First-principles data

H/Si(100)-(2×1) (two H per dimer, one on each atom), one impact of a neutral 50 eV Ar atom, incident at 55° from the normal, on a line that passes 1.07 Å from H 1.4 Å above the top and 1.85 Å from Si at the top, slab at 0 K, depths below the host's highest atom, negative above it by r2SCAN molecular dynamics (remark: one trajectory, not a mean) -> slab kinetic energy at 0.8 fs 0.00 eV, slab kinetic energy at 5 fs 0.00 eV, slab kinetic energy at 9.2 fs 0.05 eV, slab kinetic energy at 13.5 fs 0.60 eV, slab kinetic energy at 18.2 fs 2.36 eV, slab kinetic energy at 23.1 fs 1.45 eV